GFN1-xTB (tight binding) gives hexagonal close-packed Sn a total energy with respect to the diamond structure of -1186 meV/atom.